Mg2SeI2, Te(Se) defect in a sheet, sublattice concentration 1/9 | HSE06 | theoretical widest gap near the Fermi level 3.459 eV | theoretical gap between filled and empty levels 3.459 eV
Ag3Pt2, (110) film, ~9 Å slab cut parallel to {210} of the cubic parent structure, with Cu occupying the outermost Ag sites | HSE06 | theoretical band gap 0.0 eV
CuNb2C in P6_3/mmc, (11-20)-oriented surface, 4.7 Å thick | N12 | work function 3.3 eV
InNi2La in P6_3/mmc, Ba(La) defect, sublattice concentration 1/8 | r2SCAN (remark: doubtful) | substitution energy 1.1 eV
Sn5GaFe10 in Immm | r2SCAN (remark: doubtful: it includes the strain energy of another functional's geometry) | energy of mixing from Fe5Ga3 and Fe5Sn3 in the Cmmm structure -9.553 meV/atom
Co6Rh3IrRu4 in Pm | PBEsol | formation energy 0.1 eV/atom
Li2HOCl in P4mm, neutral Cl vacancy, 40-atom cell, from the pure elements | r2SCAN+D3(BJ) | formation energy 5.2 eV
GaAlRu8TaZr5 in P2/m | HSE06 | formation energy -0.9 eV/atom
ZnIr5W4 in P4/mmm | PBEsol | formation energy -0.3 eV/atom
TaTlSe3 in Pnma | PBEsol | formation energy -0.6 eV/atom
PtCoWTi in Pmmm, neutral Va(Co) defect, 32-site supercell, all Δμ = 0 relative to the elemental phases | r2SCAN | formation energy 2.1 eV
Sn5Mg3O8 in Cmm2, sheet, 1 layer thick | LDA (remark: doubtful) | electron affinity 2.8 eV
Ga5Ti2 in P4/mbm, (100)-oriented surface, 13.6 Å thick | r2SCAN+SOC | density of states within about 0.2 eV of the Fermi level 0.737 states/eV per atom
AgCuAl2Te4 in I-42m | LDA | shear modulus (Hill average) 22.25 GPa | Young's modulus (Hill average) 59.35 GPa | elastic constant C11 78.38 GPa | elastic constant C12 51.27 GPa | elastic constant C13 49.74 GPa | elastic constant C33 78.39 GPa
ZrGeO4 in P21/c, (010) surface, 4.7 Å film | LDA | theoretical smallest direct gap 2.753 eV
Cs2RbFeF6 in Fm-3m, (110) surface, 13.0 Å film | HISS (remark: doubtful: it includes the strain energy of another functional's geometry) | surface energy 0.3 J/m2